First-principles data

Sc2RbCs3Br9 (P-3m1) / HSE06 / computed E_gap: 0.00 eV
CrB-type NbB (Cmcm) / r²SCAN / modulus of rigidity (G): 210 GPa / tensile modulus: 502 GPa / Poisson coefficient: 0.19 / D_calc: 7.54 g/cm³ / bulk modulus (K): 273 GPa / universal anisotropy factor AU: 0.08; vs experiment: density = 7.6 g/cm³ (Bf, orthorhombic)
Ga6InCa2 (P-3m1) / r²SCAN / Im ε_inter at ħω = 3 eV: 17 / Im ε_inter at ħω = 5 eV: 4.3
MnBaAsF (P4/nmm) / r²SCAN / compression modulus: 53 GPa